Computed values

tetragonal HfO$_{2}$:La,P (P42/nmc, 9.38% La and 9.38% P relative to all cations), stress-free, Hf$_{26}$La$_{3}$P$_{3}$O$_{64}$ SQS supercell, one configuration | LDA (remark: the same calculation in r2SCAN+rVV10 missed its lab check; the tetragonal cell is distorted, and is tetragonal only on average) | energy relative to the monoclinic phase -111.3 meV per formula unit